{"compound": "substitutional Pd at the Ir site 0.6 Å below the Si-terminated IrSi(011) surface", "system": "axes b < a < c", "method": "rev-vdW-DF2", "perpendicular height of palladium measured from the outermost atoms of the clean surface [angstrom]": -0.48, "Pd off-centering distance [angstrom]": 0.11, "d_min(Pd–Si) [angstrom]": 2.44, "d_min(Pd–Ir) [angstrom]": 2.80, "Bader effective charge of Pd [e]": -0.55, "maximum host-atom displacement [angstrom]": 0.08}
{"compound": "(111) face of bare silver", "system": "ordered monolayer of the thiol C11H22S (R-SH → RS* + ½ H2, R = undec-10-enyl), 5.56 molecules per nm², 2 per cell", "method": "BEEF-vdW on rev-vdW-DF2 geometries", "remark": "this kind of calculation missed its lab check; without the metal adatoms that real thiolates bind; such changes were mostly too negative", "work function change upon coating [eV]": -0.10}
{"compound": "4H-SiC", "space_group": "P63mc", "system": "Al on Si's site next to Al on Si's site, on the quasi-cubic site of Si and the quasi-cubic site of Si, net spin 2 μB at charge 0 and 1 μB at charge -1, in a metastable form at charge -1", "method": "hybrid DFT (HSE06)", "remark": "the spin is unsure; from an extrapolated curve; such barriers missed their lab check, and real ones can be far lower", "classical hole capture barrier at charge -1 from the configuration coordinate diagram [eV]": 0.00, "non-radiative hole-capture barrier by Marcus theory, starting from charge state -1 [eV]": 0.00}
{"compound": "the reaction Mo(N(CH3)2)4* → Mo(N(CH3)2)3* + N(CH3)2* on Mo/Si-terminated tetragonal MoSi2(110)", "method": "harmonic transition-state theory on RPBE//rev-vdW-DF2", "log10 of the forward rate constant in s⁻¹ at 200 °C": 9.2, "log10 of the forward rate constant in s⁻¹ at 300 °C": 10.3, "log10 of the forward rate constant in s⁻¹ at 400 °C": 11.1, "log10 k_b (s⁻¹ per site, unit coverages) at 300 °C": -3.4, "log10 of the reactive sticking coefficient at 300 °C": -8.9}
{"compound": "tetragonal (P42/nmc) ZrO2 with Al on 6.25% of the cation sites and H on 3.12% of the anion sites", "system": "stress-free, one quasi-random Zr30Al2O62H2 cell", "method": "DFT (PBEsol)", "remark": "not checked against measurements", "calculated bandgap (counting any defect levels) [eV]": 3.9}
{"compound": "Y-doped polar orthorhombic HfO2 (Pca2₁) with Y on 12.5% of cation sites and charge-compensating vacancies on 3.12% of O sites", "system": "(001) film at +2% biaxial strain, one quasi-random Hf28Y4O62 cell, single domain, axis 1 the long one and 3 along the polarization as counted from fluorite", "method": "r2SCAN+rVV10", "remark": "not checked against measurements", "substrate-clamped piezoelectric constant d33,f in the out-of-plane direction [pm/V]": -5.68}
{"compound": "the reaction Ru(acac)2(CO)2* → Ru(acac)2(CO)* + CO* on Ru(10-15) precovered with 4.1 CH3 per nm²", "system": "1.69 nm² cell, acac: acetylacetonate", "method": "harmonic transition-state theory on RPBE//rev-vdW-DF2", "remark": "any barrier to entering the layer is left out; may be too fast, as any rise to the separated fragments isn't counted", "log10 of the reactive sticking probability at 300 °C, assuming no blocking by the layer": -22.7}
{"compound": "α-cristobalite SiO2(101) with 4.9 single silanols per nm²", "system": "reaction O-H* + SiCl4 + MeNH2 → O-SiCl3* + MeNH2·HCl (first ligand exchange), 1.63 nm² cell", "method": "HSE06-D3(BJ)//r2SCAN+rVV10 with a CCSD(T) cluster correction", "remark": "not checked against measurements", "E_ads of both molecules co-adsorbed before reaction, negative when bound [eV]": -1.38, "reaction energy from separated reactants to separated products [eV]": -0.92, "pre-desorption reaction energy E_rxn (vs. separated reactants) [eV]": -2.55, "energy cost of releasing the product molecule from the surface into the gas phase [eV]": 1.63}
{"compound": "oxygen-doped wurtzite Al0.75Sc0.25N (6.25% of the anion sites) with 2.08% compensating cation vacancies", "system": "(0001) film at +2% biaxial strain, one quasi-random Al35Sc12N45O3 cell, lowest unconstrained path found for polarization reversal in 48 formula units", "method": "HSE06 on r2SCAN+rVV10 geometries", "calculated bandgap (at the transition state) [eV]": 4.2}
{"compound": "CF3C(O)CC(CF3)O* dissociating to CF2C(O)CC(CF3)O* + F* on Al/Cu-terminated η2-CuAl(001) (b < c < a)", "method": "rev-vdW-DF2", "length of the breaking C-F bond in the transition state [angstrom]": 1.54, "ν_imag of the transition state (magnitude, slab frozen) [cm⁻¹]": 207, "net Bader charge on the adsorbate in the activated complex [e]": -2.25, "ZPE correction to E_a,fwd [eV]": -0.06}
{"compound": "amorphous In-Ga-Zn oxide (In:Ga:Zn = 1:1:2)", "system": "O atom (bonded to 1 In, 1 Ga and 2 Zn; 3.15 Å from the defect) at interstitial H (charge -1; as H on metal; nearest metals Zn at 1.8 Å, Zn at 1.8 Å, Zn at 2.5 Å, Zn at 2.7 Å and In at 3.0 Å)", "method": "HSE06 on r2SCAN geometries", "remark": "such values missed their lab check; a learned potential made the glass; usually not the lowest form at this charge", "¹⁷O quadrupole coupling constant (C_Q) [MHz]": 1.83}
{"compound": "unsupported 4-cation-layer (001) slab cleaved from ferroelectric o-Hf0.5Zr0.5O2 (Pca21)", "system": "polar axis c, Hf and Zr in alternate planes, with 2 H2O taken up on each face per 26 Å² cell", "method": "PBEsol on r2SCAN+rVV10 geometries", "remark": "the same calculation in r2SCAN+rVV10 missed its lab check; includes the effect of the field from its faces' net charge; it may have no barrier to the lower form; rough, as the bare film leaves this phase; only metastable", "adsorption energy per H2O relative to the bare film (negative if favorable) [eV]": -1.238}
{"compound": "c-indium oxide", "system": "carbon on the oxygen site, net spin 0 μB at charge +6 and 1 μB at charge +5", "method": "HISS", "remark": "it has rearranged away from the named sites; one charge is never the lowest (negative U); an unsure charge correction; such values missed their lab check", "relaxation energy in charge state +6, from the equilibrium geometry of charge state +5 [eV]": 0.91, "electron–phonon coupling strength (Huang–Rhys factor) in charge state +6, from the geometry of charge state +5": 34, "energy of the effective phonon mode at charge +6, 1D configuration coordinate for the +6/+5 transition [meV]": 22, "energy of the effective phonon mode at charge +5, 1D configuration coordinate for the +6/+5 transition [meV]": 19}
{"compound": "interstitial O near the interface of amorphous ZrO2 on amorphous Al2O3", "system": "4.3 Å into the amorphous ZrO2 from interface 1, bonded to 1 O + 2 Zr at charge +2, bonded to 3 Zr at charge -2, Fermi level at the VBM of amorphous ZrO2, against O2 molecules", "method": "DFT (r2SCAN)", "remark": "one site in one model; includes a wider rearrangement of the stack; the defect moves or rebonds away from this site; its depth differs with its charge; not checked against measurements", "formation energy of the defect with charge q = +2 [eV]": -0.08}
{"compound": "wurtzite Zn0.67Mg0.33O(0001) film sandwiched between C-terminated TiC(111) electrodes under short-circuit conditions", "system": "8 cation planes thick, ordered alloy with zigzag chains of the rarer cation, rock-salt TiC strained to fit the film, single domain", "method": "r2SCAN+rVV10", "remark": "not checked against measurements", "bulk-averaged out-of-plane polar cation–anion offset Δz_bulk [angstrom]": 0.61}
{"compound": "HfO2", "space_group": "Pca21", "system": "W on Hf's site, charge 0, spin 1, about C1 symmetry, nucleus: Hf with 7 O at 2.04 to 2.25 Å, 3.51 Å from the atom with the most spin", "method": "PBEsol on HSE06 geometries", "remark": "hardly checked against measurements for such a metal; the electron may be partly the host's own; the isotropic part lacks core polarization", "isotropic hyperfine coupling constant of ¹⁷⁷Hf [MHz]": 6.12, "dipolar ¹⁷⁷Hf hyperfine coupling constant T (A∥ = a_iso + 2T) [MHz]": 0.39}
{"compound": "gas-phase ligand-exchange reaction NbH3Cl2 + BH3 → NbH4Cl + BH2Cl", "method": "PBE0-D3(BJ)//ωB97X-D3(BJ)", "remark": "not checked against measurements", "enthalpy change of the reaction at 298 K [kJ/mol]": 109.4}
{"compound": "MgZn3Se4", "space_group": "P-43m", "system": "C on Zn's site, an ordered alloy", "method": "r2SCAN with HSE06 band edges", "highest stable charge q [e]": 2}
{"compound": "reaction 2 WOCl4(g) + B2H6(g) → W(s) + WO2Cl2(g) + 2 BCl3(g) + 3 H2(g)", "method": "r2SCAN+rVV10//rev-vdW-DF2", "remark": "this method missed its lab check, putting depositions too far uphill", "ΔE_rxn (electronic) [eV]": -0.80, "Δ_rG at 200 °C, p_i = 1 bar for every gas [eV]": -2.95, "Δ_rG at 300 °C, p_i = 1 bar for every gas [eV]": -3.31, "Δ_rG at 400 °C, p_i = 1 bar for every gas [eV]": -3.68}
{"compound": "wurtzite gallium nitride", "space_group": "P6_3mc, #186", "system": "lithium on the gallium site complexed with fluorine in an interstitial position, net spin 0 μB at charge -1 and 1 μB at charge -2", "method": "hybrid DFT (HSE06)", "remark": "a lower electronic state was found; one vibration describes it poorly; such values missed their lab check", "electron–phonon coupling strength (Huang–Rhys factor) in charge state -1, from the geometry of charge state -2": 74, "energy of the effective phonon mode at charge -1, 1D configuration coordinate for the -1/-2 transition [meV]": 27, "energy of the effective phonon mode at charge -2, 1D configuration coordinate for the -1/-2 transition [meV]": 36}
{"compound": "aqueous half-reaction [As(C2O4)(OH)4]⁻ + 2 e⁻ ⇌ [AsO2(C2O4)]³⁻ + 2 H2O", "system": "ligand, in any protonation state: oxalate", "method": "ωB97M-V/C-PCM//B3LYP-D4 with no outer waters and a literature proton hydration energy", "remark": "the same calculation in ωB97M-V/SMD missed its lab check", "standard electrode potential vs SHE [V]": -0.66}
{"compound": "amorphous indium gallium oxide with an atomic In:Ga ratio of 1:5", "system": "Ga atom (bonded to 5 O; 3.30 Å from the defect) at an O vacancy (charge +2; the missing O was bonded to 3 Ga; nearest metals Ga at 1.8 Å, Ga at 1.9 Å, Ga at 3.3 Å, Ga at 3.5 Å and Ga at 3.6 Å)", "method": "LAK on r2SCAN geometries", "remark": "such values missed their lab check; a learned potential made the glass; includes a lasting rearrangement of the glass; the sign means little, as η is near 1", "gallium-71 quadrupolar coupling C_Q [MHz]": 12.2}
{"compound": "amorphous gallium zinc oxide with an atomic Ga:Zn ratio of 1:2", "system": "Zn atom (bonded to 4 O at 1.84 to 2.01 Å), defect-free, quenched sample 7", "method": "DFT (r2SCAN)", "remark": "such values missed their lab check; a learned potential made the glass", "QCC C_Q for Zn-67 [MHz]": 21.0, "electric field gradient asymmetry parameter": 0.84}
{"compound": "ZrO2 (orthorhombic, Pca21, polar) with 1.56% of the anions replaced by S", "system": "stress-free, Zr32O63S cell, uniform polarization reversal with the polar and spacer layers swapping roles", "method": "r2SCAN+rVV10", "remark": "not checked against measurements; the saddle didn't fully converge; the band's highest image may be no saddle", "polarization reversal barrier [meV per formula unit]": 54.8}
{"compound": "sinoite (disilicon dinitride oxide)", "system": "scandium on the silicon site, charge 0, spin 1/2, about C1 symmetry, nucleus: N with 2 Si at 1.75 Å and 1 Sc at 2.19 Å, with the most spin", "method": "hybrid DFT (HSE06)", "¹⁴N principal hyperfine coupling constant (smallest in magnitude) [MHz]": -13.0, "nitrogen-14 hyperfine interaction tensor eigenvalue with the middle absolute value [MHz]": -13.4, "largest-magnitude principal value of the ¹⁴N hyperfine tensor [MHz]": 99.3, "core contribution to A_iso(¹⁴N) [MHz]": -37.1}
{"compound": "diamond cubic Si", "space_group": "Fd-3m", "system": "Se on Si's site next to Sn on Si's site, charge +1, spin 1/2, about C3v symmetry, nucleus: Se with 3 Si at 2.51 Å and 1 Sn at 2.71 Å, part of the defect, 2.51 Å from the atom with the most spin", "method": "PBEsol on HSE06 geometries", "remark": "probably depends on the cell's size", "Voronoi spin population of the atom [electrons]": 0.038}
{"compound": "a single Co adatom on bare wurtzite ZnO(10-10)", "method": "transition-state theory on rev-vdW-DF2 with r2SCAN+rVV10's prefactor", "remark": "the same calculation in r2SCAN+rVV10 missed its lab check on barriers; the search for paths was incomplete; a saddle lies slightly off the traced path; functionals disagree on its spin", "hopping rate per path in the easiest direction at 25 °C [s⁻¹]": 33000, "hopping rate per path in the easiest direction at 100 °C [s⁻¹]": 1.3e+06, "hopping rate per path in the easiest direction at 250 °C [s⁻¹]": 9.2e+07, "hopping rate per path in the easiest direction at 400 °C [s⁻¹]": 9.6e+08}
{"compound": "the gas-phase protolysis Pt(MeCp)(CH3)3 + HBr → Pt(MeCp)(CH3)2Br + CH4", "method": "ωB97X-D3(BJ)", "S(TS) − ΣS(isolated starting reactants) at 298 K and 1 bar for step 1 of 2 on the singlet path [J/(mol K)]": -163.3, "change in zero-point energy from the free reactants to the transition state of step 1 of 2 on the singlet surface [kJ/mol]": 4.1}
{"compound": "adsorbate-free InAs(110)", "system": "etch step *In + *AsH2 + HBr(g) → *In-Br + AsH3(g) (HBr turning AsH2 into AsH3; once the site has reacted with 2 HBr), 1.57 nm² cell", "method": "r2SCAN+rVV10", "remark": "not checked against measurements", "adsorption energy of the pre-reaction complex (negative if exothermic) [eV]": -0.58, "reaction energy from separated reactants to separated products [eV]": -0.63, "overall reaction energy at the best site identified (reactants and products both separated) [eV]": -0.94, "energy change on forming the adsorbed products from the separated reactants [eV]": -0.52}
{"compound": "Si–Ge bond oxidation reaction between Si(GeH3)2(OH)-GeH3 (cluster representation of SiGe) and the aqueous H2O2/HCl system", "system": "3 further explicit waters, etchant at 1 mol/L, its parts already together, multistep oxidation", "method": "ωB97M-V/SMD//B3LYP-D4", "remark": "this method missed its lab check; a structure keeps a stray imaginary mode; ωB97M-V's barriers for Ge and SiGe are far above those from measured etch rates", "gas-phase electronic contribution to ΔG‡ at 25 °C [kJ/mol]": 123.2, "solvation part of ΔG_act (continuum model, T = 25 °C) [kJ/mol]": -65.3, "ZPE part of the Gibbs barrier (25 °C) [kJ/mol]": -3.3, "thermal contribution to the activation enthalpy (excluding zero-point energy) at 25 °C [kJ/mol]": 5.7, "entropic contribution (−TΔS‡) to the Gibbs free energy of activation at 25 °C [kJ/mol]": 43.2}
{"compound": "reaction Al(hfac)* → Al* + hfac* on Al-terminated θ-CuAl2(001) precovered with 8.2 F per nm²", "system": "1.83 nm² cell, hfac: hexafluoroacetylacetonate", "method": "harmonic transition-state theory on optB88-vdW//rev-vdW-DF2", "remark": "the same calculation in rev-vdW-DF2 missed its lab check on clean surfaces' barriers; the surface itself rearranges; the layer rearranges into a lower form than its reference; an adsorbed state may be short-lived; the barrier may be too high, as the path starts above the reactants' lowest state; the layer rearranges into a higher form than its reference, and a lower one may exist; may include a further rebuilding of the surface", "log10 k_b (s⁻¹ per site, unit coverages) at 300 °C": 0.9}
{"compound": "amorphous In-Ga-Zn oxide (In:Ga:Zn = 2:3:1)", "system": "In atom (bonded to 6 O; 3.90 Å from the defect) at an O vacancy holding one H (charge -1; as H on metal; the missing O was bonded to 2 In, 1 Ga and 1 Zn; nearest metals In at 1.7 Å, Zn at 2.2 Å, Ga at 2.3 Å, In at 3.1 Å and Ga at 3.4 Å)", "method": "HSE06 on r2SCAN geometries", "remark": "such values missed their lab check, which had only other elements; a learned potential made the glass; it may ionize in a larger cell; metals trap two of the electrons, and in HSE06 such forms are almost never as stable as charge +1; the sign means little, as η is near 1", "¹¹⁵In quadrupolar coupling constant C_Q [MHz]": 101}